Calculated properties

Ni2RuW (#123), Ni(Ru)[0], 32 atoms/cell; r2SCAN; average nearest-neighbor outward relaxation at the defect site -0.029 Å; largest host-atom relaxation distance 0.040 Å
AlCa2Cu3Ge4 (#115), Ge(Cu)[0] (8-fold site), 30 atoms/cell; r2SCAN (remark: doubtful: the result may have an error that comes from the set-up or the analysis); average nearest-neighbor outward relaxation at the defect site 0.054 Å
MgMn2P2O8F2 (P-1), neutral Mn vacancy (site 2 of 2), 30-atom cell; r2SCAN; average nearest-neighbor outward relaxation at the defect site 0.149 Å; largest host-atom relaxation distance 0.391 Å
GaBAs2 (P3m1), neutral As vacancy (next to 3 B and 1 Ga), 36-atom cell; r2SCAN; average nearest-neighbor outward relaxation at the defect site -0.649 Å; largest host-atom relaxation distance 2.657 Å
Au4In5Sn3 (Fmm2), neutral Au vacancy, 24-atom cell; r2SCAN; average nearest-neighbor outward relaxation at the defect site -0.146 Å; largest host-atom relaxation distance 0.186 Å
MoO6W (#99), v(W)[0], 32 atoms/cell; r2SCAN (remark: doubtful: the cell's symmetry or starting geometry may have kept it from a lower structure); average nearest-neighbor outward relaxation at the defect site -0.398 Å; largest host-atom relaxation distance 1.677 Å
Ga4IrRh2Sr (#166), v(Ir)[0], 32 atoms/cell; r2SCAN; average nearest-neighbor outward relaxation at the defect site -0.112 Å; largest host-atom relaxation distance 0.284 Å
HfNi9Si2 (P4/mmm), neutral Hf vacancy, 48-atom cell; r2SCAN; average nearest-neighbor outward relaxation at the defect site -0.082 Å; largest host-atom relaxation distance 0.158 Å
As2La6P3Se (#2), As(P)[0] (site 2 of 2), 36 atoms/cell; r2SCAN; average nearest-neighbor outward relaxation at the defect site 0.032 Å; largest host-atom relaxation distance 0.038 Å
KLiMgO2 (C2/m), neutral Mg vacancy, 30-atom cell; r2SCAN; average nearest-neighbor outward relaxation at the defect site 0.209 Å; largest host-atom relaxation distance 0.260 Å
La3Pt2 (#148), v(La)[0] (10-fold site), 30 atoms/cell; r2SCAN (remark: doubtful: a label or description may not fit the structure that was computed); average nearest-neighbor outward relaxation at the defect site -0.287 Å; largest host-atom relaxation distance 3.007 Å
AlLa14Y (#123), Al(La)[0] (site 1 of 5), 32 atoms/cell; r2SCAN; average nearest-neighbor outward relaxation at the defect site -0.160 Å; largest host-atom relaxation distance 0.219 Å
Cd6S5Se (#5), v(Cd)[0] (site 2 of 3), 36 atoms/cell; r2SCAN; average nearest-neighbor outward relaxation at the defect site -0.088 Å; largest host-atom relaxation distance 0.114 Å
In7P3As4 (Imm2), neutral As-on-In antisite (site 2 of 4), 28-atom cell; r2SCAN; average nearest-neighbor outward relaxation at the defect site -0.012 Å; largest host-atom relaxation distance 0.036 Å
Mo3S6Se2Ti (#25), Mo(Ti)[0], 48 atoms/cell; r²SCAN+D3(BJ); average nearest-neighbor outward relaxation at the defect site -0.011 Å; largest host-atom relaxation distance 0.085 Å
AuCuAl (Ama2), neutral Al vacancy, 36-atom cell; r2SCAN; average nearest-neighbor outward relaxation at the defect site -0.035 Å; largest host-atom relaxation distance 0.099 Å
Mg2NiPt9 (#123), Pt(Mg)[0], 48 atoms/cell; r2SCAN; average nearest-neighbor outward relaxation at the defect site 0.006 Å; largest host-atom relaxation distance 0.029 Å
Ba2SrAu6 (P-31m), neutral Ba vacancy, 27-atom cell; r2SCAN; average nearest-neighbor outward relaxation at the defect site 0.003 Å; largest host-atom relaxation distance 0.081 Å
NbW5Mo2 (I4/mmm), neutral W vacancy (next to 8 W), 32-atom cell; r2SCAN; average nearest-neighbor outward relaxation at the defect site -0.022 Å; largest host-atom relaxation distance 0.025 Å
C4NbTaTi2 (#47), v(Ti)[0], 32 atoms/cell; r2SCAN; average nearest-neighbor outward relaxation at the defect site 0.084 Å; largest host-atom relaxation distance 0.090 Å
InSnBi (P3m1), neutral Sn vacancy, 27-atom cell; PBEsol; average nearest-neighbor outward relaxation at the defect site -0.007 Å; largest host-atom relaxation distance 0.103 Å
Au4In3Sb (#139), v(Au)[0] (next to 5 In and 1 Sb), 32 atoms/cell; r2SCAN; average nearest-neighbor outward relaxation at the defect site 0.037 Å; largest host-atom relaxation distance 0.193 Å
IrTa7 (#200), v(Ir)[0], 32 atoms/cell; r2SCAN; average nearest-neighbor outward relaxation at the defect site 0.050 Å; largest host-atom relaxation distance 0.053 Å
Pb3SeSn2Te4 (#8), Se(Sn)[0] (site 2 of 2), 30 atoms/cell; r2SCAN; average nearest-neighbor outward relaxation at the defect site 0.041 Å; largest host-atom relaxation distance 0.235 Å
Mo4Ta (#139), v(Ta)[0], 25 atoms/cell; r2SCAN; average nearest-neighbor outward relaxation at the defect site -0.013 Å; largest host-atom relaxation distance 0.016 Å
BaMo6Te6 (#174), v(Te)[0] (site 1 of 2), 26 atoms/cell; r2SCAN; average nearest-neighbor outward relaxation at the defect site 0.010 Å; largest host-atom relaxation distance 0.097 Å
Mn2O6SnZn (#146), v(Mn)[0] (site 1 of 2), 40 atoms/cell; r2SCAN; average nearest-neighbor outward relaxation at the defect site 0.236 Å; largest host-atom relaxation distance 0.273 Å
Al8CuIrPt2 (#21), Cu(Pt)[0] (next to 8 Al and 2 Ir), 36 atoms/cell; r2SCAN; average nearest-neighbor outward relaxation at the defect site -0.018 Å; largest host-atom relaxation distance 0.138 Å
MgSSe2Zn2 (#119), v(Se)[0], 54 atoms/cell; HSE06; average nearest-neighbor outward relaxation at the defect site -0.279 Å; largest host-atom relaxation distance 0.286 Å
Y2Pd4ZnSi3 (P-4m2), neutral Pd vacancy (site 1 of 3), 30-atom cell; r2SCAN; average nearest-neighbor outward relaxation at the defect site -0.092 Å; largest host-atom relaxation distance 0.190 Å
RuTiZn (#107), v(Zn)[0], 27 atoms/cell; r2SCAN; average nearest-neighbor outward relaxation at the defect site -0.062 Å; largest host-atom relaxation distance 0.370 Å
B4Rh3Sc (#176), v(B)[0] (8-fold site), 32 atoms/cell; r2SCAN; average nearest-neighbor outward relaxation at the defect site -0.115 Å; largest host-atom relaxation distance 0.115 Å